Simulation summary

Compound, Symmetry, Case, Theory, Remark, Ionisation energy [eV]
ordered Ga0.6Al0.4P(100) surface, Imm2, 3.9 Å thick, HISS, -, 6.6
Sr2CaI6, -, sheet, HSEsol, -, 7.6
YSeF, P63/mmc, "(11-20) surface, 9.9 Å film", rev-vdW-DF2, -, 6.7
CaBiS2Br(010) surface, C2/m, 8.0 Å thick, HSE12, -, 6.5
Cd2Zn3SSe4(100) surface, C2, 13.7 Å thick, r2SCAN+D4, -, 5.7
Ca2PF, Pmmn, "(010) surface, 10.6 Å film", PBEsol+D3(BJ), -, 2.2
Bi2Te2Se(100) surface, P2_1/m, 12.3 Å thick, SG4, -, 4.9
Pb4SnSe4Te, R-3m, "(11-20) surface, 8.7 Å film", HSE06, -, 4.8
SrBiO2Br(010) surface, P2_1/m, 6.4 Å thick, LDA, doubtful: the cell's symmetry or starting geometry may have kept it from a lower structure, 5.5
trilithium tantalate (Li3TaO4), C2/m, "(010) face, 7.6 Å thick", LDA, -, 7.1
Mg2CdHgSe4(11-20) surface, P3m1, 8.6 Å thick, PBEsol, -, 5.8
Ca3STe2(10-10) surface, P6_3/mmc, 3.7 Å thick, optPBE-vdW, -, 3.9